| crystal | space group | case | theory | remark | binding energy Eb (positive = bound) for F(O)⁺¹ + N(O)⁺⁵ → (F(O)–N(O))⁺⁶ [eV] |
|---|---|---|---|---|---|
| monoclinic hafnium oxide | P2₁/c, No. 14 | F dopant on an O site neighboring a N dopant on an O site | HSE06 | F_O–N_O(+6) may not be converged; N_O(+5) may not be converged | -0.93 |